DFT results

compound  system  theory  remark  log10 of the backward rate constant in s⁻¹ (300 °C, per site at unit coverages)
elementary step SiH$_{4}$* → SiH$_{3}$* + H* on Cl-covered Rh(111) with 4.0 preadsorbed Cl atoms per nm²  1.01 nm² cell  harmonic transition-state theory on optB88-vdW//rev-vdW-DF2  the same calculation in rev-vdW-DF2 missed its lab check on clean surfaces' barriers; an adsorbed state may be short-lived; no saddle was found on the path; further bonds break past the saddle  1.0